First-principles data

According to r2SCAN + transition-state theory with a kT/h prefactor, a Si dangling bond bonded to two O atoms and one Si atom near the interface between SiO$_{2}$ and Si(110) (1.4 Å into the amorphous SiO2 from interface 1, total charge 0, reaction: Si-H + H2O → Si-OH + H2) (remark: one path at one site in one model; the products have a lower arrangement; not checked against measurements) has a zero-point-corrected log10 of the reverse reaction rate in s⁻¹ at 125 °C of -9.1 and a zero-point-corrected log10 of the reverse reaction rate in s⁻¹ at 400 °C of 0.1.

According to HSE06 + transition-state theory with a kT/h prefactor, near-interface regular oxygen atom, a-SiO$_{2}$ on a-InGaZnO$_{4}$ (3.3 Å into the amorphous InGaZnO4 from interface 1, total charge +1, reaction: O-H → H on another O, sought towards the channel's middle) (remark: one path at one site in one model; may include a change elsewhere in the stack; the products have a lower arrangement; not checked against measurements) has a zero-point-corrected log10 of the reverse reaction rate in s⁻¹ at 125 °C of 8.9 and a zero-point-corrected log10 of the reverse reaction rate in s⁻¹ at 400 °C of 10.8.

At the r2SCAN + transition-state theory with a kT/h prefactor level, a C dangling bond (backed by three Si) near the interface of SiO2 on the polar faces of 4H-SiC (0.8 Å into the 4H-SiC from interface 2, the C face, (000-1), of 4H-SiC against SiO2, total charge 0, reaction: C• + H2 → C-H + H) (remark: one path at one site in one model; the H2 is bound to the site; the released atom ends up bonded, not free; the same calculation in HSE06 missed its lab check) shows a zero-point-corrected log10 of the reverse reaction rate in s⁻¹ at 125 °C of 3.7 and a zero-point-corrected log10 of the reverse reaction rate in s⁻¹ at 400 °C of 7.7.

At the r2SCAN + transition-state theory with a kT/h prefactor level, an O vacancy near the interface of La-doped HfO2/SiO2 on Si(001) (0.2 Å into the amorphous HfO2 from interface 2, the first interface of SiO2 with HfO2, total charge 0, reaction: the O vacancy + H2 → 2 H on its cations) (remark: one path at one site in one model; the bonds that change differ from those named; not checked against measurements) shows a zero-point-corrected log10 of the reverse reaction rate in s⁻¹ at 125 °C of 6.5 and a zero-point-corrected log10 of the reverse reaction rate in s⁻¹ at 400 °C of 9.4.

At the HISS + transition-state theory with a kT/h prefactor level, an O vacancy near the interface of Si4O5N2 on Si(001) (4.7 Å into the amorphous Si4O5N2 from interface 1, total charge 0, reaction: among the atoms of Si-Si + H2O, a step that breaks O-H and forms Si-H) (remark: one path at one site in one model; a more direct path may be much lower; may include a change elsewhere in the stack; not checked against measurements) shows a zero-point-corrected log10 of the reverse reaction rate in s⁻¹ at 125 °C of -35.8 and a zero-point-corrected log10 of the reverse reaction rate in s⁻¹ at 400 °C of -15.7.

At the HISS + transition-state theory with a kT/h prefactor level, near-interface regular oxygen atom, a-Al$_{2}$O$_{3}$ on a-In$_{3}$GaZn$_{2}$O$_{8}$ (3.9 Å into the amorphous In3GaZn2O8 from interface 1, total charge +1, reaction: O-H → H on another O, sought towards the channel's middle) (remark: one path at one site in one model; may include a change elsewhere in the stack; more than one step, with one saddle converged; the products have a lower arrangement; not checked against measurements) shows a zero-point-corrected log10 of the reverse reaction rate in s⁻¹ at 125 °C of 8.2 and a zero-point-corrected log10 of the reverse reaction rate in s⁻¹ at 400 °C of 10.4.

At the HISS + transition-state theory with a kT/h prefactor level, a regular Si-Ge bond near the interface of SiO2 on Ge(001) (0.2 Å into the amorphous SiO2 from interface 2, total charge 0, reaction: Si-Ge + H2 → Si-H + H-Ge) (remark: one path at one site in one model; not checked against measurements) shows a zero-point-corrected log10 of the reverse reaction rate in s⁻¹ at 125 °C of -5.1 and a zero-point-corrected log10 of the reverse reaction rate in s⁻¹ at 400 °C of 2.5.

According to LC-ωPBE + transition-state theory with a kT/h prefactor, a dangling bond of N3≡Ga• type near the Al$_{0.25}$Ga$_{0.75}$N(0001)/Al$_{2}$O$_{3}$ interface (0.9 Å into the Al0.25Ga0.75N from interface 1, the Ga face, (0001), of Al0.25Ga0.75N against Al2O3, total charge 0, reaction: Ga• + HCl → Ga-Cl + H) (remark: one path at one site in one model; not checked against measurements) has a zero-point-corrected log10 of the reverse reaction rate in s⁻¹ at 125 °C of 3.7 and a zero-point-corrected log10 of the reverse reaction rate in s⁻¹ at 400 °C of 7.7.

According to HISS + transition-state theory with a kT/h prefactor, a Si dangling bond (backed by three Si) near the interface of Si2N2O on Si(001) (1.0 Å into the Si from interface 2, total charge +1, reaction: Si-H + H in a bond of the channel → bare Si + H2) (remark: one path at one site in one model; the H2 is bound to the site; the same calculation in HSE06 missed its lab check) has a zero-point-corrected log10 of the reverse reaction rate in s⁻¹ at 125 °C of 9.1 and a zero-point-corrected log10 of the reverse reaction rate in s⁻¹ at 400 °C of 10.9.

According to HISS + transition-state theory with a kT/h prefactor, oxygen vacancy (V_O) close to the interface between amorphous Al$_{2}$O$_{3}$ and amorphous InGa$_{3}$Zn$_{2}$O$_{8}$ (5.1 Å into the amorphous Al2O3 from interface 2, total charge 0, reaction: the O vacancy + H2 → 2 H on its cations) (remark: one path at one site in one model; not checked against measurements) has a zero-point-corrected log10 of the reverse reaction rate in s⁻¹ at 125 °C of -12.3 and a zero-point-corrected log10 of the reverse reaction rate in s⁻¹ at 400 °C of -1.8.

At the r2SCAN+rVV10 + transition-state theory with a kT/h prefactor level, a Ga dangling bond (backed by two As and one O) near the interface of Al2O3 on cation-terminated In0.5Ga0.5As(001) (0.5 Å into the In0.5Ga0.5As from interface 2, the lower cation-terminated (001) face of In0.5Ga0.5As against Al2O3, total charge 0, reaction: Ga• + H2O → Ga-OH + H) (remark: one path at one site in one model; the released atom ends up bonded, not free; the products have a lower arrangement; not checked against measurements) shows a zero-point-corrected log10 of the reverse reaction rate in s⁻¹ at 125 °C of 10.5 and a zero-point-corrected log10 of the reverse reaction rate in s⁻¹ at 400 °C of 11.7.

At the HISS + transition-state theory with a kT/h prefactor level, an N DB with two Si back bonds near the Si$_{3}$N$_{4}$/GaN interfaces on the polar faces (1.8 Å into the amorphous Si3N4 from interface 2, the N face, (000-1), of GaN against Si3N4, total charge 0, reaction: among the atoms of N• + H2, a step that breaks N-H and N-H and forms N-H) (remark: one path at one site in one model; a more direct path may be much lower; an end point may not be fully relaxed; more than one step, with one saddle converged; the products have a lower arrangement; not checked against measurements) shows a zero-point-corrected log10 of the reverse reaction rate in s⁻¹ at 125 °C of 10.6 and a zero-point-corrected log10 of the reverse reaction rate in s⁻¹ at 400 °C of 11.8.

According to HSE06 + transition-state theory with a kT/h prefactor, near-interface regular oxygen atom, a-HfO$_{2}$ on a-InGaZnO$_{4}$ (3.1 Å into the amorphous HfO2 from interface 1, total charge +1, reaction: O-H → H on another O, sought towards the channel's middle) (remark: one path at one site in one model; not checked against measurements) has a zero-point-corrected log10 of the reverse reaction rate in s⁻¹ at 125 °C of 7.2 and a zero-point-corrected log10 of the reverse reaction rate in s⁻¹ at 400 °C of 9.8.

At the LC-ωPBE + transition-state theory with a kT/h prefactor level, a Si dangling-bond centre with three Si neighbours near the interface of SiO$_{2}$ and Si$_{0.75}$Ge$_{0.25}$(001) strained to Si (0.8 Å into the Si0.75Ge0.25 from interface 2, total charge 0, reaction: Si• + HF → Si-F + H) (remark: one path at one site in one model; the released atom ends up bonded, not free; the products have a lower arrangement; not checked against measurements) shows a zero-point-corrected log10 of the reverse reaction rate in s⁻¹ at 125 °C of -6.0 and a zero-point-corrected log10 of the reverse reaction rate in s⁻¹ at 400 °C of 2.0.

According to HISS + transition-state theory with a kT/h prefactor, an O vacancy near the interface of amorphous Al2O3 on amorphous InGaZnO4 (1.2 Å into the amorphous Al2O3 from interface 1, total charge +1, reaction: H in the O vacancy → the vacancy + H on a nearby anion) (remark: one path at one site in one model; the products have a lower arrangement; not checked against measurements) has a zero-point-corrected log10 of the reverse reaction rate in s⁻¹ at 125 °C of 1.3 and a zero-point-corrected log10 of the reverse reaction rate in s⁻¹ at 400 °C of 6.3.

According to r2SCAN + transition-state theory with a kT/h prefactor, oxygen vacancy (V_O) close to the interface between amorphous Al$_{2}$O$_{3}$ and amorphous InGaZn$_{4}$O$_{7}$ (1.3 Å into the amorphous Al2O3 from interface 2, total charge +2, reaction: H in the O vacancy + H on a nearby anion → the vacancy + H2) (remark: one path at one site in one model; may include a change elsewhere in the stack; not checked against measurements) has a zero-point-corrected log10 of the reverse reaction rate in s⁻¹ at 125 °C of 0.0 and a zero-point-corrected log10 of the reverse reaction rate in s⁻¹ at 400 °C of 5.5.